DFT (PBEsol) run on CrCu2Br6 (space group R-3), cell parameters taken from Cu2MoBr6 finished: magnetic moment = 0.4 μ_B/atom
EV93 run on PtFeMn (space group Imm2) (remark: not the ground state) finished: magnetic moment = 2.2 μ_B/atom
hybrid DFT (HSE06) run on W2CrSi2C5 (space group P3m1) finished: magnetic moment = 0.2 μ_B/atom
DFT (PBEsol) run on In2Cu2Co (space group P3m1) (remark: doubtful) finished: magnetic moment = 0.1 μ_B/atom
HISS run on WMnB4 (space group Immm) finished: magnetic moment = 0.8 μ_B/atom
DFT (PBEsol) run on Co3Ni2Ag (space group P4/mmm) finished: magnetic moment = 1.1 μ_B/atom
hybrid DFT (HSE06) run on CrTiSi3C5 (space group P3m1), -0.5% biaxial strain in the (0001) plane finished: magnetic moment = 0.2 μ_B/atom
LDA+SOC run on L12 trinickel aluminide finished: magnetic moment = 0.1 μ_B/atom [measured: saturation moment per atom 0.0563 μB (magnetization measurement)]